Calculated properties

- Cu2O (Pn-3m), +2% biaxial strain in the (110) plane: PBEsol+U E_strained − E_unstrained 1.088 meV atom⁻¹, average in-plane stress (tensile positive) 0.751 GPa
- Si (Ia-3), -1.5% uniaxial strain along [001]: modified Tersoff (force field) E_strained − E_unstrained 0.586 meV atom⁻¹, uniaxial stress (+ tensile, − compressive) -0.703 GPa
- tetragonal GeSi7 (I-42m), under biaxial strain of +1% in the (001) plane: PET-MAD-S 1.6 (machine-learned potential) E_strained − E_unstrained 1.832 meV atom⁻¹, average in-plane stress (tensile positive) 1.419 GPa
- hexagonal Ni3Sn (P63/mmc), under biaxial strain of +1.6% in the (10-10) plane: SevenNet-l3i5 (machine-learned potential) E_strained − E_unstrained 4.245 meV atom⁻¹, average in-plane stress (tensile positive) 3.233 GPa
- B2AsSb (R3m), +1.5% uniaxial strain along [1-100]: DFT (LDA) E_strained − E_unstrained 2.560 meV atom⁻¹, uniaxial stress (+ tensile, − compressive) 3.738 GPa
- orthorhombic Ti3TaNb2W3Al3 (Imm2), under biaxial strain of +2% in the (001) plane: hybrid DFT (HSE06) E_strained − E_unstrained 9.196 meV atom⁻¹, average in-plane stress (tensile positive) 4.513 GPa
- tetragonal Fr2WOCl5 (I4mm), under biaxial strain of +1% in the (001) plane: DFT (r2SCAN) E_strained − E_unstrained 0.419 meV atom⁻¹, average in-plane stress (tensile positive) 0.156 GPa
- tetragonal ScAlN2 (P-4m2), under biaxial strain of +2% in the (001) plane: DFT-PBEsol E_strained − E_unstrained 4.865 meV atom⁻¹, average in-plane stress (tensile positive) 3.091 GPa
- cubic TiNH (F-43m), strained +4.5% in shear between [001] and [110]: DFT (LDA) E_strained − E_unstrained -0.165 meV atom⁻¹, shear stress 1.684 GPa
- Mg3HgS4 (P-43m), +2% biaxial strain in the (110) plane: PBEsol+D4 E_strained − E_unstrained 5.122 meV atom⁻¹, average in-plane stress (tensile positive) 1.819 GPa
- orthorhombic RuGa2 (Fddd), under biaxial strain of +0.75% in the (001) plane: MACE-MPA-0 (machine-learned potential) E_strained − E_unstrained 1.217 meV atom⁻¹, average in-plane stress (tensile positive) 1.778 GPa
- Al4As3Sb (Pmm2), -0.5% biaxial strain in the (001) plane: MS1 E_strained − E_unstrained 0.447 meV atom⁻¹, average in-plane stress (tensile positive) -0.565 GPa